DFT results

r2SCAN with a full core hole run on low-density amorphous InGaZnO₄ (4.75 g/cm³), O atom (neighbours Zn at 1.85 Å (which has 3 O), Ga at 1.90 Å (4 O), In at 2.12 Å (3 O); 2.68 Å from the defect) at an O vacancy (charge 0; the missing O was bonded to 2 In and 1 Zn; nearest metals In at 2.1 Å, In at 2.2 Å, Zn at 2.5 Å, Zn at 2.8 Å and Zn at 3.6 Å), 1 eV broadening, energy scale calibrated to ZnO's measured peak (remark: not checked against measurements; a learned potential made the glass) finished: σ_peak (O K-edge absorption, 1st of 4 peaks) = 1.15 Mb, cross section at the 2nd of 4 maxima in the O K-edge NEXAFS = 0.63 Mb, peak absorption cross section σ_peak at the oxygen K edge (3rd peak out of 4) = 0.42 Mb, absolute height of the 4th of 4 oxygen K-edge XAS peaks = 0.43 Mb
ωB97M-V//r2SCAN+rVV10 run on a-SiO₂ with an OH site density of 4.1 sites/nm², reaction Mo(cht)(CO)3 → Mo(cht)(CO)2* + CO (Mo(cht)(CO)3 = tricarbonyl(cycloheptatriene)molybdenum) at a full inhibitor layer of bis(dimethylamino)dimethylsilane (bound by SiMe2(NMe2)2 + H* → SiC4H12N* + C2H7N; 2.1 per nm²), 1.45 nm² cell (remark: not checked against measurements; one patch of a glass that a learned potential made; other bonds change too; the slab has a lower form) finished: ΔE, separated reactants → adsorbed products = 0.45 eV, ΔE_rxn (separated reactants → separated products) = 0.59 eV